## Mn3Si (Fm-3m)
WC results
remark: doubtful
magnetic moment: 0.29 μB/atom

## NbWTi2O8 (Cmm2, #35)
hybrid DFT (HSE06) results
density of states within about 0.4 eV of the Fermi level: 0.159 states/eV per atom

## RbCrS2O8 (P-3, #147), phosphorus-on-oxygen substitution (PO) (4-fold site), 1 out of 24
EV93 results
remark: doubtful: the run may have ended in a false, metastable or unconverged electronic or spin state
net spin moment of the cell: 10 μB

## Sc4SiPS2 (I-4m2, #119), (100)-oriented surface, 13.1 Å thick
r2SCAN+rVV10 results
work function: 3.63 eV

## LaAuAl (Imm2, #44), neutral vacant lanthanum site (VLa) (12-fold site), supercell size: 24 atoms
HISS results
density of states within about 0.4 eV of the Fermi level: 0.460 states/eV per atom

## HfTa2Nb5N8 (P1, #1), neutral vacant nitrogen site (VN) (site 1 of 8), 32-atom supercell, referenced to the pure elements
DFT (r2SCAN) results
formation energy: 3.03 eV

## BiSb3SeTe5 (Imm2, #44)
SevenNet-0 (machine-learned potential) results
formation energy: -0.07 eV/atom

## CrRhPt14 (P4/mmm, #123)
BEEF-vdW results
density of states within about 0.4 eV of the Fermi level: 1.372 states/eV per atom
spin polarisation near the Fermi level: 14.79 %
largest spin moment on one atom: 2.564 μB

## Ba4Ni4SiGe7 (Cm)
N12 results
remark: doubtful: it includes the strain energy of another functional's geometry
energy of mixing from BaNiGe2 and BaNiSi2 in the Cmcm structure: 7.767 meV/atom

## NiNb2S6 (C2/m, #12), 2D sheet, 2-layer
HISS results
ionization potential: 6.16 eV

## YWN3 (Pmc21, #26), (010)-oriented surface, 11.8 Å thick
TASK results
electron affinity: 2.74 eV

## Li4IrO4 (I4/m, #87)
TASK results
remark: not the ground state
largest spin moment on one atom: 1.900 μB

## ordered In0.5Ga0.5As0.5Sb0.5 (Cm, #8), (010)-oriented surface, 10.8 Å thick
PET-MAD-S 1.6+D3(BJ) (machine-learned potential) results
surface energy: 0.62 J/m2

## Sn3GeS3Se5 (P3m1), In substituting for Sn (site 2 of 3), 1 in 12
MACE-MPA-0 (machine-learned potential) results
remark: doubtful: it includes the strain energy of another functional's geometry
substitution energy: 0.19 eV

## Ag2SnTe3 (Cmc21, #36)
hybrid DFT (HSE06) results
volume: 33.9 Å³/atom

## magnesium orthosilicate (P-3m1, #164), copper-on-magnesium substitution (CuMg) (site 2 of 2), 1 out of 12
LMBJ results
computed widest gap near the Fermi level: 2.781 eV
computed gap between filled and empty levels: 2.781 eV
observed: undoped Mg2SiO4 (forsterite, Pnma): band gap 8.7 eV (300 K, normal-incidence specular reflectance)

## VW5Mo6 (Immm, #71), (001)-oriented surface, 19.9 Å thick
BLYP results
remark: doubtful: it includes the strain energy of another functional's geometry
surface energy: 2.40 J/m2

## ordered Ba1.5Ca0.5CoNaN (Fmmm, #69)
SevenNet-0 (machine-learned potential) results
bulk modulus: 37 GPa

## LaPd5Ge2 (C2/m, #12)
PBEsol+DMFT results
largest lasting moment of a d shell in the paramagnet: 0.019 μB
largest instantaneous moment of a d shell: 0.736 μB
mass enhancement of the quasiparticles: 1.024

## W4CoCuAl10 (Pmmm)
rVV10 results
density of states within about 0.4 eV of the Fermi level: 0.344 states/eV per atom
spin polarisation near the Fermi level: -41.45 %
largest spin moment on one atom: 1.426 μB

## Nb3Te4 (P63/m), Cl substituting for Te (6-fold site), 1 in 16
hybrid DFT (HSE06) results
remark: doubtful
substitution energy: 0.09 eV

## Ga2AlSb3 (Cmc21, #36), (100)-oriented surface, 6.5 Å thick
hybrid DFT (HSE06) results
ionization potential: 5.37 eV

## BaPtBi3 (P1)
hybrid DFT (HSE06) results
density of states within about 0.4 eV of the Fermi level: 0.408 states/eV per atom

## D03 Mg3Y, neutral vacant magnesium site (VMg) (next to 8 Mg), supercell size: 32 atoms
hybrid DFT (HSE06) results
density of states within about 0.4 eV of the Fermi level: 0.419 states/eV per atom

## ordered Mg0.5Hg0.5S (I-42d, #122), neutral interstitial sulfur (S_i), supercell size: 40 atoms
DFT (LDA) results
computed widest gap near the Fermi level: 0.876 eV
computed gap between filled and empty levels: 0.876 eV

## lanthanum metaborate (C2/c, #15)
r2SCAN+D4 results
computed widest gap near the Fermi level: 5.496 eV
computed gap between filled and empty levels: 5.496 eV

## ordered InAs0.4Sb0.6 (Imm2, #44), (010)-oriented surface, 11.2 Å thick
HISS results
electron affinity: 4.10 eV

## Cu4Al7NiO16 (P2/m, #10), long dopant–dopant distance
r2SCAN+rVV10 results
remark: doubtful: it includes the strain energy of another functional's geometry
interaction energy of the pair (negative for attraction): 0.574 eV

## Sr2CdTeO6 (C2/m, #12)
mBEEF results
electron effective mass: 0.39 m_e

## Ta4CrMn (Amm2, #38)
PET-OMat-S (machine-learned potential) results
formation energy: -0.04 eV/atom

## KRhTe2 (P-3m1, #164)
PET-OMAD-S (machine-learned potential) results
volume: 27.6 Å³/atom

## ordered MoP1.5As0.5 (Cm, #8), (010)-oriented surface, 7.9 Å thick
DFT (PBEsol) results
density of states within about 0.2 eV of the Fermi level: 0.771 states/eV per atom